Calculated properties

According to G0W0@ωB97X-D3(BJ)//ωB97X-D3(BJ), gaseous CoCp(NCMe) (name: (acetonitrile)(cyclopentadienyl)cobalt) (remark: not checked against measurements; a ground state's spin is unsure) has a binding energy of occupied level 31 counted down from the HOMO, degenerate levels counted once of 28.6 eV.
According to G0W0@ωB97X-D3(BJ)//ωB97X-D3(BJ), gaseous Pd(NH2)(hfac) (name: amido(hexafluoroacetylacetonato)palladium) (remark: not checked against measurements) has a binding energy of occupied level 31 counted down from the HOMO, degenerate levels counted once of 41.1 eV.